Calculated properties

Q: What does r2SCAN+rVV10 give for Pnma Ni2Si(001)/Cmc21 Mg2PN3(100) (remark: this method failed a lab check: work of separation)?
A: The interfacial work of separation is 2.02 J/m^2.

Q: What does r2SCAN+rVV10 with HSE06 band edges give for a film of P4/nmm AgLaOS(001) on F-43m BP(100)?
A: The valence band lineup (AgLaOS measured from BP) is -0.232 eV and the conduction band lineup (AgLaOS measured from BP) is 0.211 eV.

Q: What does r2SCAN+rVV10 with HSE06 band edges give for the Fm-3m Al(111)/P-3m1 Ba5Ta4O15(0001) interface (remark: this method failed a lab check: a barrier's change between two metals on one substrate)?
A: The n-type barrier height is 0.452 eV and the p-type barrier height is 3.90 eV.

Task: estimate the r2SCAN with hybrid band edges result for an amorphous Al0.9Sc0.1O1.5/GaN gate stack (remark: a learned potential made the glass).
Answer: ΔE_v (barrier for holes) 1.42 eV

Q: What does r2SCAN+rVV10 with HSE06 band edges give for the P-6m2 TaN(10-10)/C2/c Y2SiO5(10-1) interface (remark: this method failed a lab check: a barrier's change between two metals on one substrate)?
A: The n-type barrier height is 3.32 eV and the p-type barrier height is 3.24 eV.

Q: What does r2SCAN+rVV10 with HSE06 band edges give for a film of P63/mmc MoS2(0001) on Fm-3m Be2C(111)?
A: The valence band lineup (MoS2 measured from Be2C) is -0.547 eV and the conduction band lineup (MoS2 measured from Be2C) is -1.01 eV.

Task: estimate the HSE06 with r2SCAN's spin-orbit shift result for a PtSTe/InSe heterobilayer.
Answer: calculated bandgap of InSe 2.39 eV and calculated bandgap of PtSTe 1.23 eV

Q: What does r2SCAN+rVV10 with HSE06 band edges give for a film of F-43m AlP(110) on Fd-3m Ge(110)?
A: The valence band lineup (AlP measured from Ge) is -1.96 eV and the conduction band lineup (AlP measured from Ge) is -0.370 eV.

Q: What does r2SCAN+rVV10 with HSE06 band edges give for a film of F-43m ZnSe(110) on P42/nmc Zn3P2(100), lattice match 2?
A: The valence band lineup (ZnSe measured from Zn3P2) is -0.925 eV and the conduction band lineup (ZnSe measured from Zn3P2) is 0.245 eV.

Task: estimate the r2SCAN+rVV10 result for Fm-3m Pt(100)/Fdd2 Ba3P4(010) (remark: this method failed a lab check: work of separation).
Answer: interfacial work of separation 2.67 J/m^2

Task: estimate the r2SCAN+rVV10 with HSE06 band edges result for the Fm-3m Al(100)/P-3m1 BaMg2P2(10-11) interface, lattice match 3 (remark: this method failed a lab check: a barrier's change between two metals on one substrate).
Answer: n-type barrier height 0.436 eV and p-type barrier height 1.32 eV

Q: What does r2SCAN+rVV10 give for Fm-3m CoSi2(111)/R-3m Sb2Te2Se(0001) (remark: this method failed a lab check: work of separation)?
A: The interfacial work of separation is 0.419 J/m^2.

Task: estimate the r2SCAN+rVV10 with HSE06 band edges result for a film of Pnma LaScO3(100) on P-43m Cu3NbS4(110).
Answer: valence band lineup (LaScO3 measured from Cu3NbS4) -1.56 eV and conduction band lineup (LaScO3 measured from Cu3NbS4) 1.70 eV

Q: What does r2SCAN+rVV10 give for Fm-3m YB12(110)/R-3c Cr2O3(01-12) (remark: this method failed a lab check: work of separation)?
A: The interfacial work of separation is 2.37 J/m^2.

Q: What does r2SCAN+rVV10 give for Fm-3m Mg2Si(110) on P42/mnm SnO2(110)?
A: The interfacial work of separation is 1.83 J/m^2, the shortest interatomic distance across the interface is 1.78 Å and the interface dipole potential step ΔV is -1.42 eV.

Q: What does r2SCAN+rVV10 give for Pa-3 SrN2O6(111)/R-3m Sb2Te3(0001)?
A: The interfacial work of separation is 0.164 J/m^2, the shortest interatomic distance across the interface is 3.23 Å and the interface dipole potential step ΔV is 0.181 eV.

Q: What does r2SCAN+rVV10 with HSE06 band edges give for PtSeS on Mo0.25W0.75Se2 (remark: this method failed a lab check: barrier for holes)?
A: The valence band lineup (Mo0.25W0.75Se2 measured from PtSeS) is 1.28 eV.

Task: estimate the r2SCAN+rVV10 result for Pm-3m SrZrO3(110)/Pca21 HfO2(110).
Answer: interfacial work of separation 2.34 J/m^2, shortest interatomic distance across the interface 1.97 Å and interface dipole potential step ΔV 0.242 eV

Q: What does r2SCAN+rVV10 give for Fd-3m HfW2(100)/Fm-3m MnSe(100) (remark: this method failed a lab check: work of separation)?
A: The interfacial work of separation is 3.19 J/m^2.

Q: What does r2SCAN give for a Ga gate on amorphous ZrO2 (remark: a learned potential made the glass)?
A: The metal work function after separation from the dielectric is 4.18 eV and the work of separation with slabs frozen at the interface geometry is 0.840 J/m^2.

Q: What does r2SCAN+rVV10 give for Pm-3m Ca3BiN(110)/F-43m TiCoSb(110)?
A: The interfacial work of separation is 1.24 J/m^2, the shortest interatomic distance across the interface is 1.87 Å and the interface dipole potential step ΔV is -2.39 eV.

Task: estimate the r2SCAN+rVV10 result for Cmce LaOS(110)/Fm-3m SrS(100), lattice match 2.
Answer: interfacial work of separation 0.553 J/m^2, shortest interatomic distance across the interface 2.50 Å and interface dipole potential step ΔV -0.537 eV

Q: What does r2SCAN give for GaFeMn in P63/mmc?
A: The volumetric mass density is 7.50 g/cm³, the energy above the lowest-energy combination of other phases is 72 meV/atom, the cohesion energy is 3.68 eV atom⁻¹ and the density of states at the Fermi level is 0.22 per eV per atom.

Q: What does r2SCAN+rVV10 give for Fm-3m MgO(100) on P63/mmc SrAgP(10-10)?
A: The interfacial work of separation is 0.487 J/m^2, the shortest interatomic distance across the interface is 2.35 Å and the interface dipole potential step ΔV is -0.702 eV.

Q: What does r2SCAN+rVV10 give for P43212 ZnP2(001) on P21/c TaON(100)?
A: The interfacial work of separation is 1.10 J/m^2, the shortest interatomic distance across the interface is 2.00 Å and the interface dipole potential step ΔV is -0.583 eV.

Task: estimate the r2SCAN with HSE06 band edges result for a GaNi gate on amorphous SiO2 (remark: a learned potential made the glass; doubtful).
Answer: p-type barrier height 4.86 eV

Q: What does r2SCAN+rVV10 give for Fm-3m Au(111) on Fm-3m HfB12(111)?
A: The interfacial work of separation is 2.84 J/m^2, the shortest interatomic distance across the interface is 2.16 Å and the ΔΦ (Au relative to HfB12) is -0.105 eV.

Task: estimate the r2SCAN result for the (0001) surface of Mn5Ge3 in P63/mcm.
Answer: surface energy σ 1.11 J/m^2

Task: estimate the r2SCAN+rVV10 result for P6/mmm LaZn5(11-21)/Fm-3m TiC(100).
Answer: interfacial work of separation 2.17 J/m^2, shortest interatomic distance across the interface 1.97 Å and ΔΦ (LaZn5 relative to TiC) -0.738 eV

Task: estimate the r2SCAN+rVV10 with HSE06 band edges result for a film of Pbam Ca2SnO4(010) on F-43m InP(110).
Answer: valence band lineup (Ca2SnO4 measured from InP) -2.72 eV and conduction band lineup (Ca2SnO4 measured from InP) 0.376 eV

Q: What does r2SCAN+rVV10 give for P6/mmm BaAg5(11-21)/Pnma YScO3(110)?
A: The shortest interatomic distance across the interface is 2.40 Å and the interface dipole potential step ΔV is 1.10 eV.

Q: What does r2SCAN give for Na2Cd3Cl8 in R-3m?
A: The volume is 26.0 Å3/atom.